| Formula | System | Method | Remark | Valence band maximum below the vacuum level [eV] |
|---|---|---|---|---|
| NaSbSeTe | nanosheet, +2.4% uniaxial strain along a shortest lattice vector, other dimensions held | RPBE | - | 5.08 |
| GeSnS2Se2 | sheet, +1.2% uniaxial strain along a shortest lattice vector | LDA | - | 6.26 |
| In2PBr | sheet | PBEsol | - | 5.51 |
| OPb | nanosheet | WC | - | 4.72 |
| GaSbSTe2 | sheet | HSE03 | doubtful | 5.88 |
| S₃Y₂ | nanosheet | PBE | - | 7.12 |
| Bi₂GeTe₄ | nanosheet | HSE06@PBE | - | 5.34 |
| BNO₂ | nanosheet, +1% uniaxial strain in its plane, at right angles to a shortest lattice vector | rev-vdW-DF2 | doubtful | 7.81 |
| Cl₃Cr | nanosheet, -1.5% biaxial strain in its plane | PBEsol | - | 6.43 |
| BiSb₅Se₉ | nanosheet, +0.8% uniaxial strain in its plane, at right angles to a shortest lattice vector | PBEsol | - | 5.47 |
| BiSbTe₃ | nanosheet | PBEsol | - | 5.15 |
| ZrSe2 | sheet | HSE06 | - | 5.95 |
| ordered AlSe₀.₅S₀.₅ | nanosheet | HSE06 | - | 6.65 |
| MoSeTe | nanosheet, +0.75% uniaxial strain in its plane, at right angles to a shortest lattice vector | HSE06@PBE | doubtful | 5.57 |
| ordered Hf₀.₅Ti₀.₅STe₀.₂₅Se₀.₇₅ | nanosheet, +0.75% uniaxial strain along a shortest lattice vector | LDA | doubtful | 5.62 |
| GeSe2 | sheet | r2SCAN | - | 5.93 |
| ordered MoSe₀.₅Te₁.₅ | nanosheet | HSE06 | doubtful | 5.47 |
| BiInSe₃ | nanosheet, -0.8% biaxial strain in its plane | PBE+SOC | doubtful | 6.05 |
| TiSeTe | sheet, on the lattice of ZrSeTe | r2SCAN | doubtful | 5.21 |
| BiIO | nanosheet, +3% uniaxial strain along a shortest lattice vector, other dimensions held | PBE0@PBE | - | 7.23 |
| GaSSeTl | nanosheet | BLYP | doubtful | 5.32 |
| BaSb₂Te₄ | nanosheet, on the lattice of PbSb2Te4 | r2SCAN | - | 5.42 |
| Bi₃Br₃Pt₄Tl₂ | nanosheet | RPBE | doubtful | 4.82 |
| BiI₃ | nanosheet | HSE06 | - | 7.21 |
| Br₄CaZn | nanosheet | MS2 | - | 7.55 |
| MoSSe | sheet | PBEsol | doubtful | 5.32 |
| Al₂Se₄Zn | nanosheet, on the lattice of ZnAl2S4 | HSE06@PBE | - | 4.72 |
| ordered Bi₂S₁.₅Te₁.₅ | nanosheet | PBE+D4 | - | 5.77 |
| HfSSe | nanosheet, +0.5% biaxial strain in its plane | HSE06@PBE | - | 6.17 |
| ZrTiS6 | sheet, +4.5% biaxial strain in its plane | LAK | doubtful | 6.30 |
| HgSbSeS2 | sheet | HSE06@PBE | - | 6.38 |
| ordered In₀.₅Ga₀.₅Se | nanosheet, +1% biaxial strain in its plane | PBEsol | doubtful | 6.00 |